Calculated properties

Task: estimate the TPSS result for A15 Nb$_3$Os.
Answer: density of electronic states g(E) within roughly 0.2 eV on either side of the Fermi level 0.658 states/eV per atom

Q: What does r2SCAN meta-GGA give for Pb2ZrTiO6 in Pmm2 (+1.5% biaxial strain in the (010) plane, other dimensions held)?
A: The computed VBM–CBM gap is 2.7 eV.

Task: estimate the MACE-MPA-0 (machine-learned potential) result for CrTaO4 in Cmmm (-3% biaxial strain in the (001) plane, other dimensions held) (remark: without LO-TO splitting).
Answer: highest-frequency Γ mode without LO–TO splitting 882 cm^-1

Q: What does DFT (PBE) give for HfZrTiN3 in Imm2 (-3% biaxial strain in the (001) plane)?
A: The d$_{max}$ from Zr to its first coordination shell is 2.317 Å and the out-of-plane strain ε$_⊥$ for the (001) orientation is 2.320 %.

Q: What does DFT (PBE) give for Ga$_4$PAsSb$_2$ in P1 (Cm chemical order, 54% hetero-pairs)?
A: The a-axis lattice constant is 4.184 Å, the lattice parameter b is 7.262 Å, the lattice parameter c is 7.233 Å, the mass per unit volume is 5.036 g/cm3 and the mean nearest-neighbour distance is 2.498 Å.

Task: estimate the MACE-MPA-0 (machine-learned potential) result for Co$_3$NiSi$_8$ in Cmmm (under 15 GPa pressure).
Answer: mean atomic volume 12 Å^3/atom

Task: estimate the PET-OMat-S (machine-learned potential) result for InGaSe$_2$ in I222.
Answer: formation energy -0.4 eV/atom

Task: estimate the DFT (PBEsol) result for RbSn$_2$PCl$_6$ in P4/mmm.
Answer: mass per unit volume 3.140 g/cm3, mean nearest-neighbour distance 2.863 Å, a-axis lattice constant 5.277 Å, lattice parameter c 10.76 Å and mean bond length between the Sn site and its 6 nearest neighbours 2.665 Å

Task: estimate the GLLB-SC result for 2H-tungsten ditelluride.
Answer: hole effective mass (harmonic mean over directions) 0.456 mₑ

Q: What does DFT (PBE) give for HfZr3O8 in P-4m2 (-3% uniaxial strain along [001], other dimensions held)?
A: The mean nearest-neighbour distance is 2.086 Å, the shortest center-to-vertex distance in the O coordination polyhedron is 2.082 Å and the d$_{max}$ from O to its first coordination shell is 2.088 Å.

Task: estimate the BLYP result for a sheet of InCl3.
Answer: E$_{vac}$ − E$_{VBM}$ 7.7 eV

Q: What does DFT (PBEsol) give for SbBa$_3$N in P6$_3$/mmc (same cell size and shape as LiBa$_3$N)?
A: The computed VBM–CBM gap is 0.7 eV.

Q: What does DFT-LDA give for a sheet of PbO (remark: doubtful)?
A: The computed VBM–CBM gap is 2.2 eV.

Q: What does DFT-LDA give for PtCu in Cmmm (same cell size and shape as NiCu)?
A: The density of electronic states g(E) within roughly 0.2 eV on either side of the Fermi level is 0.331 states/eV per atom and the Fermi-surface average of v$_F$ is 9.087 10⁵ m/s.

Q: What does HSE06@PBE give for BaCa$_3$O$_4$ in C2/m (biaxial ε$_∥$ = -1.5%, (010) plane)?
A: The computed VBM–CBM gap is 4.7 eV.

Task: estimate the PBE+U result for Pb3ZrTi2O9 in Cmm2 (+6.75% shear strain between [010] and [100]) (remark: doubtful).
Answer: hole effective mass (harmonic mean over directions) 0.632 mₑ